Q: What does HSEsol give for Zr2LaNaO6 in Amm2?
A: The calculated band gap E_g is 4.88 eV.

Q: What does GW (G₀W₀@PBE) give for K2BrI in P4/mmm?
A: The calculated band gap E_g is 5.05 eV.

Q: What does LDA (VWN) give for SbGaSe2Te in R3m?
A: The calculated band gap E_g is 0.00 eV.

Q: What does TPSS give for CdMg2Bi2 in P-3m1?
A: The calculated band gap E_g is 0.00 eV.

Task: estimate the DFT-PBEsol result for ZnCdSi2S6 in R3.
Answer: calculated band gap E_g 1.40 eV

Q: What does PBE0 give for AlScBi2O6 in P4/mmm (at 6 GPa)?
A: The calculated band gap E_g is 2.61 eV.

Q: What does PBE0@PBE give for SnGeO4 in Pnc2 (+3% (001) biaxial strain)?
A: The calculated band gap E_g is 3.20 eV.

Task: estimate the PBE0@PBE result for GeSi2N4 in P21/m (+1.6% uniaxial strain along [001]).
Answer: calculated band gap E_g 5.59 eV